{"compound": "rutile GeO2", "space_group": "P42/mnm", "system": "Ir on Ge's site, charge +1, spin 1, about D2h symmetry, nucleus: Ir with 6 O at 1.92 to 1.93 Å, part of the defect and with the most spin", "method": "DD-PBE0 on HSE06 geometries", "remark": "transition-metal guests' couplings missed their lab check; the orbital term is left out, and may be large; the isotropic part lacks core polarization", "anisotropic ¹⁹³Ir hyperfine constant b (A∥ = a + 2b) [MHz]": 10.6}
{"compound": "adsorbate-free Si(111) (2×2) surface with adatoms and rest atoms", "system": "Cl atom (bonded to Hf; Cl-Hf 2.30 Å) of intact adsorbed HfCl4, adsorption density 0.65 nm⁻²", "method": "HSE06 ΔSCF on r²SCAN+rVV10 geometries", "remark": "its lab check passed, but had no case like this; the real surface's full reconstruction is left out; partly dissociated, with a bond stretched by over 18%; at best metastable, as a reacted form is lower", "Cl 2p3/2 core-level binding energy (CLBE, from the surface's pre-adsorption vacuum level, aligned to one measured peak) [eV]": 204.12}
{"compound": "unpassivated Co(0001) surface", "system": "reaction GeH4 → GeH3* + H* (dissociative adsorption), surface cell area 0.84 nm²", "method": "r²SCAN+rVV10", "ΔZPE of reaction (separated reactants → product) [eV]": -0.05}
{"compound": "zircon-type HfSiO4", "system": "Sc-for-Hf substitution, μ_tot(q = 0) = 1 μB, μ_tot(q = -1) = 0 μB", "method": "HISS", "remark": "the same atoms are lower as another defect; from an extrapolated curve; such values missed their lab check", "E(q = 0, Req of q = -1) − E(q = 0, Req of q = 0) [eV]": 1.31, "Huang–Rhys S of the final charge state 0 after a vertical transition at the geometry of charge state -1": 33}
{"compound": "amorphous indium gallium zinc oxide with an atomic ratio of In:Ga:Zn = 2:1:1", "system": "O atom (bonded to 3 In, 1 Ga and 1 Zn at 1.90 to 2.60 Å), quenched structure 8, no defects", "method": "r²SCAN with semicore states", "remark": "such values missed their lab check; a learned potential made the glass; the sign means little, as η is near 1", "¹⁷O C_Q [MHz]": 1.58}
{"compound": "aqueous [TaO(C6H4O2)(OH)3]²⁻", "system": "octahedral, singlet, ligand bound by 2 phenolic O; ligand, in any protonation state: catecholate", "method": "B3LYP-D4/C-PCM with 12 explicit outer waters", "mean bond length from Ta to the ligand's phenolic O [Å]": 2.155, "average tantalum–oxo bond length [Å]": 1.808, "mean Ta–O(hydroxido) bond length [Å]": 2.023, "number of solute–H···OH₂ hydrogen bonds to the outer waters": 3, "nHB accepted from outer-shell waters": 10}
{"compound": "(110)-oriented CaTiO3/CaZrO3 perovskite superlattice", "system": "cation planes per layer: 1 and 1 alternating, stress: 0, space group: P21/c, axes: pseudocubic, a ≤ b", "method": "DFT (LDA)", "remark": "not checked against measurements", "a-axis length [Å]": 3.850, "cell length b [Å]": 3.855, "length of lattice vector c [Å]": 3.923, "volume per formula unit [Å3]": 58.20, "average bond angle at anions shared by neighboring octahedra [degrees]": 147.2, "largest cell-angle deviation Δθ_max from 90° [degrees]": 1.7}
{"compound": "HCO adsorbed on the Ru(0001) surface precovered with 4.9 × 10^14 C2H5/cm²", "system": "1.02 nm² surface supercell", "method": "r²SCAN+rVV10//rev-vdW-DF2", "remark": "the same calculation in rev-vdW-DF2 missed its lab check on clean surfaces; an adsorbed state may be short-lived; the layer has a lower arrangement that the search missed; the search may have missed a lower arrangement of the layer", "shift in adsorption energy vs. the clean surface (positive if weaker) [eV]": 0.06}
{"compound": "clean (0001) surface of β-Si3N4", "system": "C atom (bonded to H and 2 C; one of 4 alike) of intact adsorbed ZrCp(NMe2)3, adsorption density 0.67 nm⁻²", "method": "r²SCAN ΔSCF on r²SCAN+rVV10 geometries", "remark": "its lab check passed, but had no case like this; the surface is metastable, as it has a lower form; partly dissociated, with a bond stretched by over 18%", "C 1s core-level binding energy (CLBE, from the surface's pre-adsorption vacuum level, aligned to one measured peak) [eV]": 289.04}
{"compound": "low-density amorphous structure of InGaZnO4 at 5.24 grams per cubic centimetre", "system": "In atom (with a share of the trapped electrons; neighbours O at 2.16, 2.29, 2.30 and 2.50 Å; nearest metal In at 2.84 Å; 1.77 Å from the defect) at an O vacancy holding one H (charge -1; as H on metal; the missing O was bonded to 2 In and 1 Zn; nearest metals In at 1.5 Å, In at 1.8 Å, Zn at 2.1 Å, Ga at 3.3 Å and Zn at 3.5 Å)", "method": "LAK ΔSCF on r²SCAN geometries", "remark": "not checked against measurements; a learned potential made the glass; it may ionize in a larger cell; metals trap two of the electrons, and in HSE06 such forms are almost never as stable as charge +1; without the cell's charged background, about 0.2 eV higher per unit of positive charge", "In 3d XPS binding energy shift vs. the mean over In atoms in the defect-free film [eV]": -0.20}
{"compound": "Ga-Zn-O in the amorphous phase (Ga:Zn at. ratio 5:1)", "system": "O atom (bonded to 3 Ga and 1 Zn; to 2 Ga and 1 Zn without the defect; 2.51 Å from the defect) at an O vacancy (charge +2; the missing O was bonded to 3 Ga; nearest metals Ga at 1.9 Å, Ga at 2.8 Å, Ga at 2.9 Å, Ga at 3.1 Å and Ga at 3.6 Å)", "method": "LAK on r²SCAN geometries", "remark": "such values missed their lab check; a learned potential made the glass; includes a lasting rearrangement of the glass", "¹⁷O C_Q [MHz]": 2.89}
{"compound": "amorphous indium gallium zinc oxide with an atomic ratio of In:Ga:Zn = 2:1:3", "system": "O atom (bonded to 2 In and 2 Zn; 3.29 Å from the defect) at an O vacancy holding one H (charge +1; as H on metal; the missing O was bonded to 2 In and 2 Zn; nearest metals Zn at 1.8 Å, In at 2.0 Å, In at 2.5 Å, Zn at 2.7 Å and In at 3.5 Å)", "method": "DFT-r2SCAN", "remark": "such values missed their lab check; a learned potential made the glass; the sign means little, as η is near 1", "¹⁷O C_Q [MHz]": -1.77, "quadrupole asymmetry parameter η": 0.98}